Calculated properties

rev-vdW-DF2 gives NiPdB [P4/mbm] (1 + 1 superlattice) a density of states within about 0.4 eV of the Fermi energy of 0.569 states/eV per atom.